DFT results

With r2SCAN meta-GGA, we obtain for a Zn atom (bonded to 4 O; 2.87 Å from the defect) at an O vacancy (charge 0; the missing O was bonded to 3 Zn; nearest metals Zn at 1.5 Å, Zn at 1.7 Å, Zn at 1.7 Å, Zn at 2.9 Å and Zn at 3.2 Å) in a-InZnO (In:Zn = 1:2) (remark: such values missed their lab check; a learned potential made the glass) a ⁶⁷Zn quadrupole coupling constant (C_Q) of -21.3 MHz and a ηQ of 0.28.
With r2SCAN meta-GGA, we obtain for a Zn atom (bonded to 3 O and 1 H; to 4 O without the defect; 1.67 Å from the defect) at an O vacancy holding two H (charge 0; as two H on metals; the missing O was bonded to 2 Ga and 1 Zn; nearest metals Ga at 1.7 Å, Ga at 2.9 Å, Ga at 3.1 Å, Zn at 3.6 Å and Ga at 3.7 Å) in a-GaZnO (Ga:Zn = 1:1) (remark: such values missed their lab check; a learned potential made the glass; includes a lasting rearrangement of the glass) a ⁶⁷Zn quadrupole coupling constant (C_Q) of 11.7 MHz and a ηQ of 0.60.
With HSE06 on r2SCAN geometries, we obtain for a Zn atom (bonded to 3 O; to 4 O without the defect; 2.82 Å from the defect) at an O vacancy with one H 3.7 Å away (charge -1; as H on metal; the missing O was bonded to 4 Zn; the metals nearest to the vacant site are Zn at 1.3 Å, Zn at 1.7 Å, Zn at 1.7 Å, Zn at 2.8 Å and In at 3.3 Å) in a-InZnO (In:Zn = 1:3) (remark: such values missed their lab check; a learned potential made the glass; it may ionize in a larger cell; metals trap two of the electrons, and in HSE06 such forms are almost never as stable as charge +1; includes a lasting rearrangement of the glass) a ⁶⁷Zn quadrupole coupling constant (C_Q) of 53.6 MHz.
Calculations on a Zn atom (bonded to 4 O; 2.87 Å from the defect) at interstitial H (charge -1; as H on metal; nearest metals Zn at 1.5 Å, Zn at 1.8 Å, Zn at 1.9 Å, Zn at 2.9 Å and Zn at 3.4 Å) in amorphous InGaZnO_x (In/Ga/Zn molar ratio 2/1/3) with LAK on r2SCAN geometries (remark: such values missed their lab check; a learned potential made the glass; usually not the lowest form at this charge; includes a lasting rearrangement of the glass; the sign means little, as η is near 1) yield a ⁶⁷Zn quadrupole coupling constant (C_Q) of -14.8 MHz.